| compound | functional | DMFT magnetic-ion character of the band-edge states (lesser of the two edge values, 0 if there is no gap or a broad band defines it) [%] |
|---|---|---|
| delta-niobium mononitride | PBEsol+DMFT at 600 K | 0.00 |